## amorphous InGaZnO_x (In/Ga/Zn molar ratio 3/2/1), 36 In atoms, quenched structure 8, no defects
r²SCAN results
remark: not checked against measurements; a learned potential made the glass
σ of the initial-state In 1s CLS over atoms: 0.26 eV
minimum initial-state In 1s binding energy shift relative to the mean: -0.42 eV
highest In 1s binding energy shift from the atoms' average in the initial-state approximation: 0.68 eV

## amorphous In-Ga-O with In:Ga = 1:5, 12 In atoms, quenched structure 6, no defects
r²SCAN results
remark: not checked against measurements; a learned potential made the glass
σ of the initial-state In 1s CLS over atoms: 0.19 eV
minimum initial-state In 1s binding energy shift relative to the mean: -0.28 eV
highest In 1s binding energy shift from the atoms' average in the initial-state approximation: 0.36 eV